Simulation summary

HISS+SOC gives a (100)-oriented K2HOBr surface [P21/m] (19.0 Å thin film) a calculated smallest direct gap of 5.432 eV.

r²SCAN gives a neutral Fe-on-Nb antisite (12-fold site) in Nb5Fe4Si4 [I4/m] (26-atom cell) a DOS near EF (about ±0.4 eV) of 0.581 states/eV per atom, a spin polarisation near the Fermi level of -8.43 %, a net spin magnetisation per cell of 21.87 μB and a maximum site-projected spin moment of 2.596 μB.

r²SCAN predicts that a (11-20)-oriented ordered PbS0.2Te0.8 surface [R-3m] (6.7 Å thin film) has an electron affinity of 4.24 eV.

r²SCAN gives the (0001) surface of MoPd2 [R-3m] (20.2 Å film) a calculated bandgap of 0.00 eV.

r²SCAN gives the (101) surface of Co3PdNi2 [P4/mmm] (9.8 Å film) a DOS near EF (about ±0.2 eV) of 0.857 states/eV per atom, a spin polarisation near the Fermi level of -65.82 % and a maximum site-projected spin moment of 2.082 μB.

PET-OMat-S (machine-learned potential) gives a Ge_Ga center in ordered In0.75Ga0.25As0.75Sb0.25 [R3m] (sublattice concentration 1/4) an energy of substitution of 0.62 eV.

GGA-PBEsol predicts that a Hg_Ag center in Ag3AsO4 [P-43n] (16.7% Hg-doped) has a DOS near EF (about ±0.4 eV) of 0.110 states/eV per atom.

MACE-MPA-0 (machine-learned potential) gives a neutral Al vacancy (site 2 of 2) in In3Ga3Al2P8 [P-4] (32-atom cell, from the pure elements) an energy of formation of 3.37 eV.